First-principles data

| Compound | Case | Theory | Remark | Result |
|---|---|---|---|---|
| a Ge dangling bond (backed by three Ge) near the interface of Al2O3 on Ge(001) | 0.7 Å into the Ge from interface 1, the upper (001) face of Ge against Al2O3, total charge 0, reaction: Ge-H → bare Ge + H in a nearby bond | HISS + transition-state theory with a kT/h prefactor | one path at one site in one model; the bonds that change differ from those named; may include a change elsewhere in the stack; more than one step, with one saddle converged; not checked against measurements | base-10 logarithm of the zero-point-corrected forward rate in s⁻¹ at 125 °C -6.6; base-10 logarithm of the zero-point-corrected forward rate in s⁻¹ at 400 °C 1.6; log10(k_reverse [s⁻¹]) at 125 °C, incl. ZPE 7.3; log10(k_reverse [s⁻¹]) at 400 °C, incl. ZPE 9.8 |
| intact Si–Si bond close to the SiO2/Si(001) interface | 0.2 Å into the amorphous SiO2 from interface 2, total charge +1, reaction: Si-H-Si → Si-Si + H on a nearby anion | HSE06 + transition-state theory with a kT/h prefactor | one path at one site in one model; not checked against measurements | base-10 logarithm of the zero-point-corrected forward rate in s⁻¹ at 125 °C -6.2; base-10 logarithm of the zero-point-corrected forward rate in s⁻¹ at 400 °C 1.8 |
| N dangling bond (backed by two Si) near the interface of nitrided SiO2 on Si0.75Ge0.25(110) strained to Si | 0.3 Å into the amorphous SiO2 from interface 2, total charge 0, reaction: N• + H2 → N-H + H | HISS + transition-state theory with a kT/h prefactor | one path at one site in one model; the released atom ends up bonded, not free; the reactants have a lower arrangement; not checked against measurements | base-10 logarithm of the zero-point-corrected forward rate in s⁻¹ at 125 °C 7.4; base-10 logarithm of the zero-point-corrected forward rate in s⁻¹ at 400 °C 9.9 |
| Si DB (back bonds: 2 Ge, 1 Si) near the HfO2/SiO2/Si0.75Ge0.25(001) interface (Si0.75Ge0.25 pseudomorphic to Si) | 0.6 Å into the Si0.75Ge0.25 from interface 4, the lower (001) face of Si0.75Ge0.25 against SiO2, total charge 0, reaction: Si-H → bare Si + H in a nearby bond | HSE06 + transition-state theory with a kT/h prefactor | one path at one site in one model; this method missed its lab check | base-10 logarithm of the zero-point-corrected forward rate in s⁻¹ at 125 °C -18.6; base-10 logarithm of the zero-point-corrected forward rate in s⁻¹ at 400 °C -5.5; log10(k_reverse [s⁻¹]) at 125 °C, incl. ZPE 3.2; log10(k_reverse [s⁻¹]) at 400 °C, incl. ZPE 7.4 |
| vacant O site near the boundary between non-crystalline La2O3 and non-crystalline SiO2 | 1.8 Å into the amorphous La2O3 from interface 1, total charge 0, reaction: the O vacancy + H2 → 2 H on its cations | RPBE + transition-state theory with a kT/h prefactor | one path at one site in one model; a lower spin state wasn't relaxed; not checked against measurements | base-10 logarithm of the zero-point-corrected forward rate in s⁻¹ at 125 °C 9.9; base-10 logarithm of the zero-point-corrected forward rate in s⁻¹ at 400 °C 11.4 |
| a regular In-O bond near the interface of amorphous Al2O3 on amorphous InGaZnO4 | 3.3 Å into the amorphous InGaZnO4 from interface 2, total charge 0, reaction: In-O + H2 → In-H + H-O | HISS + transition-state theory with a kT/h prefactor | one path at one site in one model; may include a change elsewhere in the stack; not checked against measurements | base-10 logarithm of the zero-point-corrected forward rate in s⁻¹ at 125 °C -0.8; base-10 logarithm of the zero-point-corrected forward rate in s⁻¹ at 400 °C 5.0 |
| vacant O site near the boundary between non-crystalline HfO2 and non-crystalline SiO2 | 5.4 Å into the amorphous SiO2 from interface 1, total charge 0, reaction: Si-Si + H2 → Si-H + H-Si | RPBE + transition-state theory with a kT/h prefactor | one path at one site in one model; not checked against measurements | base-10 logarithm of the zero-point-corrected forward rate in s⁻¹ at 125 °C -32.9; base-10 logarithm of the zero-point-corrected forward rate in s⁻¹ at 400 °C -14.0 |
| Si dangling bond (three Si back bonds) near the interface of HfO2/SiO2/Si(001) | 0.4 Å into the Si from interface 1, the upper (001) face of Si against SiO2, total charge +1, reaction: Si-H + H on an anion → bare Si + H2 | r2SCAN + transition-state theory with a kT/h prefactor | one path at one site in one model; the reactants have a lower arrangement; the same calculation in HSE06 missed its lab check | base-10 logarithm of the zero-point-corrected forward rate in s⁻¹ at 125 °C 2.4; base-10 logarithm of the zero-point-corrected forward rate in s⁻¹ at 400 °C 6.9 |
| N3≡Si• dangling bond near the Si3N4/GaN(1-100) interface | 5.0 Å into the amorphous Si3N4 from interface 2, total charge 0, reaction: Si• + H2 → Si-H + H | RPBE + transition-state theory with a kT/h prefactor | one path at one site in one model; the released atom ends up bonded, not free; an end point may not be fully relaxed; the bonds that change differ from those named; more than one step, with one saddle converged; not checked against measurements | base-10 logarithm of the zero-point-corrected forward rate in s⁻¹ at 125 °C 8.5; base-10 logarithm of the zero-point-corrected forward rate in s⁻¹ at 400 °C 10.5 |
| vacant O site near the boundary between non-crystalline HfO2 and non-crystalline InGaZn4O7 | 0.8 Å into the amorphous HfO2 from interface 2, total charge +2, reaction: H in the O vacancy + H on a nearby anion → the vacancy + H2 | HISS + transition-state theory with a kT/h prefactor | one path at one site in one model; the reactants have a lower arrangement; not checked against measurements | base-10 logarithm of the zero-point-corrected forward rate in s⁻¹ at 125 °C 10.4; base-10 logarithm of the zero-point-corrected forward rate in s⁻¹ at 400 °C 11.7 |
| vacant O site near the boundary between non-crystalline SiO2 and non-crystalline InGaZnO4 | 5.9 Å into the amorphous SiO2 from interface 2, total charge 0, reaction: Si-Si + HF → Si-F + H-Si | r2SCAN + transition-state theory with a kT/h prefactor | one path at one site in one model; may include a change elsewhere in the stack; the reactants have a lower arrangement; not checked against measurements | base-10 logarithm of the zero-point-corrected forward rate in s⁻¹ at 125 °C -4.9; base-10 logarithm of the zero-point-corrected forward rate in s⁻¹ at 400 °C 2.6 |
| N3≡Ga• dangling bond near the SiO2/Al0.25Ga0.75N polar-face interfaces | 0.6 Å into the Al0.25Ga0.75N from interface 1, the metal face, (0001), of Al0.25Ga0.75N against SiO2, total charge 0, reaction: Ga• + H2O → Ga-OH + H | HISS + transition-state theory with a kT/h prefactor | one path at one site in one model; the released atom ends up bonded, not free; an end point may not be fully relaxed; may include a change elsewhere in the stack; more than one step, with one saddle converged; the reactants have a lower arrangement; no saddle lies above both ends; not checked against measurements | base-10 logarithm of the zero-point-corrected forward rate in s⁻¹ at 125 °C -9.3; base-10 logarithm of the zero-point-corrected forward rate in s⁻¹ at 400 °C 0.0 |
| an O vacancy near the interface of SiO2 on the polar faces of 4H-SiC | 0.4 Å into the amorphous SiO2 from interface 2, the C face, (000-1), of 4H-SiC against SiO2, total charge 0, reaction: Si-C + H2 → Si-H + H-C | RPBE + transition-state theory with a kT/h prefactor | one path at one site in one model; not checked against measurements | base-10 logarithm of the zero-point-corrected forward rate in s⁻¹ at 125 °C 4.6; base-10 logarithm of the zero-point-corrected forward rate in s⁻¹ at 400 °C 8.2; log10(k_reverse [s⁻¹]) at 125 °C, incl. ZPE -19.4; log10(k_reverse [s⁻¹]) at 400 °C, incl. ZPE -6.0 |
| three-coordinated Si defect (2 × Si, 1 × O neighbors) near the interface of Si(001) with HfO2 | 0.6 Å into the Si from interface 2, the lower (001) face of Si against HfO2, total charge 0, reaction: Si-H + H′2 → Si-H′ + HH′ | HISS + transition-state theory with a kT/h prefactor | one path at one site in one model; the reactants have a lower arrangement; the same calculation in HSE06 missed its lab check | base-10 logarithm of the zero-point-corrected forward rate in s⁻¹ at 125 °C -9.8; base-10 logarithm of the zero-point-corrected forward rate in s⁻¹ at 400 °C -0.3 |
| regular O site near the interface between amorphous InGa3Zn2O8 and amorphous HfO2 on top of it | 0.7 Å into the amorphous InGa3Zn2O8 from interface 1, total charge +1, reaction: O-H → H on another O, sought towards the channel's middle | HISS + transition-state theory with a kT/h prefactor | one path at one site in one model; not checked against measurements | base-10 logarithm of the zero-point-corrected forward rate in s⁻¹ at 125 °C 2.7; base-10 logarithm of the zero-point-corrected forward rate in s⁻¹ at 400 °C 7.1; log10(k_reverse [s⁻¹]) at 125 °C, incl. ZPE 4.4; log10(k_reverse [s⁻¹]) at 400 °C, incl. ZPE 8.1 |
| vacant O site near the boundary between non-crystalline Al2O3 and non-crystalline InGaZn4O7 | 2.6 Å into the amorphous InGaZn4O7 from interface 2, total charge +2, reaction: H in the O vacancy + H on a nearby anion → the vacancy + H2 | HSE06 + transition-state theory with a kT/h prefactor | one path at one site in one model; the reactants have a lower arrangement; not checked against measurements | base-10 logarithm of the zero-point-corrected forward rate in s⁻¹ at 125 °C 8.6; base-10 logarithm of the zero-point-corrected forward rate in s⁻¹ at 400 °C 10.6 |
| near-interface As dangling bond backed by Al, Ga and In (one each) in an Al2O3 on As-terminated In0.5Ga0.5As(001) stack | 1.0 Å into the In0.5Ga0.5As from interface 2, the lower As-terminated (001) face of In0.5Ga0.5As against Al2O3, total charge +1, reaction: As-H + H in a bond of the channel → bare As + H2 | HISS + transition-state theory with a kT/h prefactor | one path at one site in one model; the bonds that change differ from those named; more than one step, with one saddle converged; a lower spin state wasn't relaxed; not checked against measurements | base-10 logarithm of the zero-point-corrected forward rate in s⁻¹ at 125 °C -17.9; base-10 logarithm of the zero-point-corrected forward rate in s⁻¹ at 400 °C -5.1; log10(k_reverse [s⁻¹]) at 125 °C, incl. ZPE 1.8; log10(k_reverse [s⁻¹]) at 400 °C, incl. ZPE 6.6 |
| vacant O site near the boundary between non-crystalline HfO2 and non-crystalline InGaZnO4 | 1.0 Å into the amorphous InGaZnO4 from interface 1, total charge +2, reaction: H in the O vacancy + H on a nearby anion → the vacancy + H2 | r2SCAN + transition-state theory with a kT/h prefactor | one path at one site in one model; not checked against measurements | base-10 logarithm of the zero-point-corrected forward rate in s⁻¹ at 125 °C -11.8; base-10 logarithm of the zero-point-corrected forward rate in s⁻¹ at 400 °C -1.5; log10(k_reverse [s⁻¹]) at 125 °C, incl. ZPE 6.5; log10(k_reverse [s⁻¹]) at 400 °C, incl. ZPE 9.4 |
| near-interface N dangling bond with two Si back bonds for Si3N4 on polar-oriented Al0.25Ga0.75N | 2.4 Å into the amorphous Si3N4 from interface 2, the N face, (000-1), of Al0.25Ga0.75N against Si3N4, total charge 0, reaction: N• + H2 → N-H + H | HSE06 + transition-state theory with a kT/h prefactor | one path at one site in one model; the released atom ends up bonded, not free; not checked against measurements | base-10 logarithm of the zero-point-corrected forward rate in s⁻¹ at 125 °C 2.7; base-10 logarithm of the zero-point-corrected forward rate in s⁻¹ at 400 °C 7.1 |
| O vacancy near the interface of amorphous HfO2 on single-layer WS2 | 6.1 Å into the amorphous HfO2 from interface 1, total charge +1, reaction: H in the O vacancy → the vacancy + H on a nearby anion | HSE06+D3(BJ) + transition-state theory with a kT/h prefactor | one path at one site in one model; not checked against measurements | base-10 logarithm of the zero-point-corrected forward rate in s⁻¹ at 125 °C -22.2; base-10 logarithm of the zero-point-corrected forward rate in s⁻¹ at 400 °C -7.6; log10(k_reverse [s⁻¹]) at 125 °C, incl. ZPE 10.9; log10(k_reverse [s⁻¹]) at 400 °C, incl. ZPE 11.9 |
| intact Ge–Ge bond close to the GeO2/Ge(001) interface | 1.1 Å into the Ge from interface 1, total charge +1, reaction: Ge-H-Ge → Ge-Ge + H on a nearby anion | HISS + transition-state theory with a kT/h prefactor | one path at one site in one model; more than one step, with one saddle converged; not checked against measurements | base-10 logarithm of the zero-point-corrected forward rate in s⁻¹ at 125 °C -2.4; base-10 logarithm of the zero-point-corrected forward rate in s⁻¹ at 400 °C 4.1 |